compound  space group  system  functional  remark  result
Ni$_2$B (101)  I4/mcm  8.0 Å film  r2SCAN meta-GGA  -  nearest-neighbor distance averaged over all atoms 2.037 angstrom; extent of the slab's atomic coordinates along the surface normal 6.756 angstrom; minimum atomic pair distance r$_{min}$ 1.990 angstrom
defect chalcopyrite ZnGa$_2$Te$_4$  I$\bar{4}$  silicon atom occupying a gallium lattice site (site 1 of 2), 1 in 10  DFT-LDA  doubtful: it includes the strain energy of another functional's geometry  substitution energy E$_{sub}$ 1.59 eV
Cu$_2$InAlO$_4$  P$\bar{3}$m1  -  DFT (PBEsol)  -  lowest optical phonon frequency at Γ (imaginary shown as negative) 50.88 cm⁻¹
PdTa$_2$S$_6$  -  2D sheet  r2SCAN meta-GGA  doubtful  electronic density of states near the Fermi level (within about 0.4 eV) 0.098 states/eV per atom
B2 HfCo  Pm-3m  (110) surface, 8.9 Å film  PW91  -  electronic density of states near the Fermi level (within about 0.2 eV) 0.705 states/eV per atom; largest local magnetic moment (spin contribution) 0.532 Bohr magnetons
TaNbW2Se8  Pmm2  Bi substituting for Se (site 3 of 4), 1 in 16  DFT (PBE)  -  electronic density of states near the Fermi level (within about 0.4 eV) 0.315 states/eV per atom
Cu$_3$Al$_4$  C2/m  -  r2SCAN meta-GGA  -  electronic density of states near the Fermi level (within about 0.2 eV) 0.317 states/eV per atom
Cd$_3$Hg$_3$Se$_5$Te  P3m1  neutral selenium vacancy (site 3 of 5), 36-atom cell  DFT (PBEsol)  doubtful  total magnetization of the cell 0.127 Bohr magnetons; largest local magnetic moment (spin contribution) 0.022 Bohr magnetons
GaScO$_3$ (100)  C2/m  12.7 Å film  DFT (PBE)  -  calculated smallest valence-to-conduction band gap at the same k-point 3.446 eV
CaF2-type NiSi$_2$ (111)  -  12.4 Å film  DFT-LDA  doubtful: it includes the strain energy of another functional's geometry  surface energy per unit area 1.32 J m-2
La2GaAlO6  R-3  (11-20) surface, 5.4 Å film  MACE-MPA-0 (machine-learned potential)  -  surface energy per unit area 0.91 J m-2
ZrTi$_3$O$_8$  C222  -  GW (G0W0@PBE)  -  calculated energy gap 3.65 eV